Simulation summary

An oxygen self-interstitial (O_i) in Li8Nb2O9 (P-1) was studied in HSE06, where its (2+/+) defect level above the top of the valence band equals 1.16 eV, its (2+/+) defect level below the bottom of the conduction band equals 3.78 eV, its (+/0) defect level above the top of the valence band equals 1.36 eV, its (+/0) defect level below the bottom of the conduction band equals 3.58 eV, its (0/-) defect level above the top of the valence band equals 1.84 eV and its (0/-) defect level below the bottom of the conduction band equals 3.10 eV.
A zirconium self-interstitial (Zr_i) in La4O12Zr3 (P1) was studied in r2SCAN with HSE06 band edges, where its (4+/3+) defect level above the top of the valence band equals 3.63 eV, its (4+/3+) defect level below the bottom of the conduction band equals 1.84 eV, its (3+/2+) defect level above the top of the valence band equals 3.92 eV, its (3+/2+) defect level below the bottom of the conduction band equals 1.55 eV, its (2+/+) defect level above the top of the valence band equals 3.97 eV and its (2+/+) defect level below the bottom of the conduction band equals 1.50 eV.
F vacancy in BaSnF4 (P4/nmm) (site 2c at 0.25 0.25 0.81) was studied in HSE06, where its (+/0) defect level above the top of the valence band equals 3.65 eV, its (+/0) defect level below the bottom of the conduction band equals 0.76 eV, its (0/-) defect level above the top of the valence band equals 4.34 eV and its (0/-) defect level below the bottom of the conduction band equals 0.07 eV.
Within r2SCAN+rVV10 with HSE06 band edges, the sulfur vacancy (V_S) in RbS2Y (R-3m) (remark: further charges may be stable) is found to have a (2+/+) defect level above the top of the valence band of 1.75 eV, a (2+/+) defect level below the bottom of the conduction band of 1.51 eV, a (+/0) defect level above the top of the valence band of 2.85 eV and a (+/0) defect level below the bottom of the conduction band of 0.42 eV.
The silicon vacancy complexed with a hydrogen interstitial (V_Si–H_i) in alpha-quartz O2Si (P3_221) was studied in r2SCAN (remark: v_Si–H_i(-1) may not be converged), where its (0/-) defect level above the top of the valence band equals 2.41 eV and its (-/2-) defect level above the top of the valence band equals 3.41 eV.
Within DD-RSH-CAM, tin on the indium site (Sn_In) in InPSZn (R3m) (remark: further charges may be stable) is found to have a (+/0) defect level above the top of the valence band of 1.94 eV and a (+/0) defect level below the bottom of the conduction band of 0.02 eV.
The sulfur vacancy (V_S) in Ag3NbS2Se2 (Cmm2) was studied in HSE06, where its (0/-) defect level above the top of the valence band equals 2.16 eV and its (0/-) defect level below the bottom of the conduction band equals 0.13 eV.
Within PBE0, F on O's site next to Si on Hf's site in HfO2 (Pca21) (remark: some electrons of F_O–Si_Hf(-3) may be the host's own; some electrons of F_O–Si_Hf(-5) may be the host's own; F_O–Si_Hf(-5) may not be converged; the host may rearrange around F_O–Si_Hf(-5)) is found to have a (3-/5-) defect level above the top of the valence band of 6.04 eV.